| Crystal | Space group | Case | Method | Remark | Result |
|---|---|---|---|---|---|
| alpha-Al2O3 | R-3c | Ir dopant on an Al site, charge +3, spin 3/2, about C3 symmetry, nucleus: O with 4 Al at 1.78 to 1.99 Å, 3.79 Å from the atom with the most spin, mean of 3 alike | r²SCAN on HSE06 geometries | - | nuclear quadrupole coupling constant of ¹⁷O 2.10 MHz; site spin magnetisation (Voronoi-cell integration) 0.011 electrons |
| HfZrO4 | Pc | defect pair of an Y dopant on a Zr site and a C dopant on an O site, polar orthorhombic phase, Hf and Zr in alternate (001) planes, charge +2, spin 1/2, on the O site with 2 Hf and 2 Zr at a mean 2.19 Å, about C1 symmetry, nucleus: O with 1 Zr at 2.09 Å, 2 Hf at 2.11 to 2.29 Å and 1 Y at 2.35 Å, 2.77 Å from the atom with the most spin | r²SCAN on HSE06 geometries | - | nuclear quadrupole coupling constant of ¹⁷O -1.35 MHz; site spin magnetisation (Voronoi-cell integration) 0.035 electrons |
| HfO2 | Pca21 | defect pair of a Ti dopant on a Hf site and a Si dopant on a Hf site, charge -3, spin 3/2, about C1 symmetry, nucleus: O with 1 Si at 1.68 Å and 2 Hf at 2.17 to 2.22 Å, 3.65 Å from the atom with the most spin | r²SCAN on HSE06 geometries | a state with opposed spins is lower; the ground state is unsure; the electron may be partly the host's own; the sign means little, as η is near 1 | nuclear quadrupole coupling constant of ¹⁷O 2.97 MHz |
| hexagonal La2O3 | P-3m1 | defect pair of an O vacancy and a F dopant on an O site, charge -2, spin 3/2, on the O site with 6 La at a mean 2.73 Å and the O site with 4 La at a mean 2.39 Å, about Cs symmetry, nucleus: O with 4 La at 2.30 to 2.43 Å, 2.43 Å from the atom with the most spin, mean of 2 alike | r²SCAN on HSE06 geometries | the ground state is unsure | nuclear quadrupole coupling constant of ¹⁷O -1.15 MHz; site spin magnetisation (Voronoi-cell integration) 0.117 electrons |
| α-quartz SiO2 | P3221 | defect pair of an interstitial Cu atom and a Ge dopant on a Si site, charge +2, spin 1/2, about C1 symmetry, nucleus: O with 2 Si at 1.65 to 1.67 Å and 1 Cu at 2.24 Å, 2.24 Å from the atom with the most spin | HSE06 hybrid DFT | the sign means little, as η is near 1 | nuclear quadrupole coupling constant of ¹⁷O -4.61 MHz; asymmetry parameter η 0.96 |
| cubic Y2O3 | Ia-3 | defect pair of a Ge dopant on an Y site and a Ca dopant on an Y site, charge +1, spin 1/2, on the Y site with 6 O at a mean 2.28 Å and the Y site with 6 O at a mean 2.28 Å, about C1 symmetry, nucleus: O with 4 Y at 2.20 to 2.36 Å, 2.75 Å from the atom with the most spin | r²SCAN on HSE06 geometries | - | nuclear quadrupole coupling constant of ¹⁷O 1.18 MHz; site spin magnetisation (Voronoi-cell integration) 0.084 electrons |
| B1 MgO | - | defect pair of a N dopant on an O site and a N dopant on an O site, charge +2, spin 1, about D2h symmetry, nucleus: O with 6 Mg at 1.91 to 2.17 Å, 3.17 Å from the atom with the most spin, mean of 4 alike | r²SCAN on HSE06 geometries | - | nuclear quadrupole coupling constant of ¹⁷O -0.62 MHz; site spin magnetisation (Voronoi-cell integration) 0.009 electrons |
| monoclinic ZrO2 | - | defect pair of an Y dopant on a Zr site and a Si dopant on a Zr site, charge 0, spin 1/2, about C1 symmetry, nucleus: O with 3 Zr at 2.12 to 2.27 Å and 1 O at 2.18 Å, with the most spin | r²SCAN on HSE06 geometries | a lower, rearranged state exists | nuclear quadrupole coupling constant of ¹⁷O -9.18 MHz; site spin magnetisation (Voronoi-cell integration) 0.582 electrons |
| InGaZnO4 | P2/m | W dopant on an In site, Ga and Zn ordered in rows, charge +1, spin 1, on the In site with 6 O at a mean 2.19 Å, about C2h symmetry, nucleus: O with 1 Ga at 1.99 Å, 1 W at 2.12 Å and 2 In at 2.24 Å, 2.12 Å from the atom with the most spin, mean of 2 alike | r²SCAN on HSE06 geometries | sensitive to the k-mesh | nuclear quadrupole coupling constant of ¹⁷O 1.56 MHz; site spin magnetisation (Voronoi-cell integration) 0.061 electrons |
| monoclinic Ga2O3 | - | defect pair of a Si dopant on a Ga site and a Li dopant on a Ga site, charge +1, spin 1, on the Ga site with 4 O at a mean 1.84 Å and the Ga site with 4 O at a mean 1.84 Å, about C1 symmetry, nucleus: O with 1 Li at 1.97 Å and 2 Ga at 2.00 to 2.03 Å, with the most spin | r²SCAN on HSE06 geometries | - | nuclear quadrupole coupling constant of ¹⁷O -13.7 MHz; site spin magnetisation (Voronoi-cell integration) 0.874 electrons |
| rutile TiO2 | - | defect pair of a F dopant on an O site and an Al dopant on a Ti site, charge +1, spin 1/2, about C1 symmetry, nucleus: O with 1 Al at 1.94 Å and 2 Ti at 2.16 to 2.17 Å, with the most spin | r²SCAN on HSE06 geometries | - | nuclear quadrupole coupling constant of ¹⁷O -12.5 MHz; site spin magnetisation (Voronoi-cell integration) 0.796 electrons |
| ZrSiO4 | I41/amd | vacancy of O next to a vacancy of O, charge -3, spin 1/2, about C1 symmetry, nucleus: O with 1 Si at 1.61 Å and 2 Zr at 2.18 to 2.42 Å, 3.73 Å from the atom with the most spin | r²SCAN on HSE06 geometries | the sign means little, as η is near 1 | nuclear quadrupole coupling constant of ¹⁷O -2.43 MHz |
| rutile SnO2 | - | defect pair of a N dopant on an O site and a N dopant on an O site, charge 0, spin 1, about C2h symmetry, nucleus: O with 3 Sn at 2.06 to 2.08 Å, 2.92 Å from the atom with the most spin, mean of 4 alike | r²SCAN on HSE06 geometries | - | nuclear quadrupole coupling constant of ¹⁷O 6.00 MHz; site spin magnetisation (Voronoi-cell integration) 0.024 electrons |
| rutile GeO2 | - | defect pair of a F dopant on an O site and an As dopant on a Ge site, charge +1, spin 1/2, about Cs symmetry, nucleus: O with 2 Ge at 1.86 to 1.94 Å and 1 As at 1.94 Å, 1.94 Å from the atom with the most spin | r²SCAN on HSE06 geometries | this charge is never the stable one | nuclear quadrupole coupling constant of ¹⁷O 8.89 MHz; site spin magnetisation (Voronoi-cell integration) 0.124 electrons |
| zircon-type HfSiO4 | - | defect pair of an Y dopant on a Hf site and a B dopant on a Si site, charge -1, spin 1/2, about Cs symmetry, nucleus: O with 1 Si at 1.63 Å and 2 Hf at 2.12 to 2.24 Å, 4.56 Å from the atom with the most spin, mean of 2 alike | PBEsol on HSE06 geometries | the sign means little, as η is near 1 | nuclear quadrupole coupling constant of ¹⁷O -2.47 MHz |